Within r2SCAN shifted to the HSE06 gap + SOC, Rb3AcBi2Se6 (space group C2/m) is found to have a theoretical onset above band gap of 0.09 eV, an onset of direct absorption at 10 per μm of 2.32 eV, a direct absorption at 589 nm of 0.00 per μm and an efficiency of an ideal solar cell 0.5 μm thick by direct absorption of 18.4 %.
Li5Ni4AlO10 (space group P1, #1) was studied in r2SCAN+U shifted to the HSE06 gap, where its theoretical onset above band gap equals 0.25 eV, its onset of direct absorption at 10 per μm equals 2.65 eV, its direct absorption at 589 nm equals 0.00 per μm and its efficiency of an ideal solar cell 0.5 μm thick by direct absorption equals 11.4 %.
Ca3In2N4 (space group C2/c, #15) was studied in r2SCAN shifted to the HSE06 gap, where its theoretical onset above band gap equals 0.08 eV, its onset of direct absorption at 10 per μm equals 3.06 eV, its direct absorption at 589 nm equals 1.7 per μm and its efficiency of an ideal solar cell 0.5 μm thick by direct absorption equals 22.2 %.
Within r2SCAN shifted to the HSE06 gap + SOC, Na3Ba2SrBiSb2 (space group Amm2) is found to have a theoretical onset above band gap of 0.30 eV, an onset of direct absorption at 10 per μm of 1.89 eV, a direct absorption at 589 nm of 17 per μm and an efficiency of an ideal solar cell 0.5 μm thick by direct absorption of 25.4 %.
Within r2SCAN+rVV10 shifted to the HSE06 gap, Tl2TeI2Br4 (space group I4/m) is found to have a theoretical onset above band gap of 0.33 eV, an onset of direct absorption at 10 per μm of 2.63 eV, a direct absorption at 589 nm of 0.00 per μm and an efficiency of an ideal solar cell 0.5 μm thick by direct absorption of 8.9 %.
Within r2SCAN+rVV10 shifted to the HSE06 gap, CsPaI6 (space group R-3m, #166) is found to have a theoretical onset above band gap of 0.19 eV, an onset of direct absorption at 10 per μm of 2.99 eV, a direct absorption at 589 nm of 0.00 per μm and an efficiency of an ideal solar cell 0.5 μm thick by direct absorption of 12.7 %.
CaCoRuO6 (space group P312, #149) was studied in r2SCAN+U shifted to the HSE06 gap, where its theoretical onset above band gap equals 0.17 eV, its onset of direct absorption at 10 per μm equals 1.76 eV, its direct absorption at 589 nm equals 63 per μm and its efficiency of an ideal solar cell 0.5 μm thick by direct absorption equals 27.6 %.
Within r2SCAN+rVV10 shifted to the HSE06 gap, Tl2ZnSnTe4 (space group I-42m) is found to have a theoretical onset above band gap of 0.51 eV, an onset of direct absorption at 10 per μm of 1.88 eV, a direct absorption at 589 nm of 20 per μm and an efficiency of an ideal solar cell 0.5 μm thick by direct absorption of 16.3 %.